DFT results

compound & symmetry & functional & result \\
\hline
K4OBrI & I4mm & r2SCAN+D3(BJ)-ATM & energy of formation -1.7 eV per atom \\
As1 Ga2 P1 S6 Se2 & P1, No. 1 & LDA & mean electron mass 0.90 electron masses \\